Q: What does PBEsol give for BaYAgSTe2 (Cmcm)?
A: The directionally averaged hole effective mass (harmonic mean) is 0.302 mₑ, the Hill-averaged shear modulus G_H is 28.37 GPa, the Young's modulus (Voigt–Reuss–Hill average) is 71.04 GPa, the maximum phonon frequency at Γ (simulation cell) is 242.5 cm⁻¹, the VRH Poisson's ratio is 0.252 and the polycrystalline P-wave velocity is 3.730 km s⁻¹.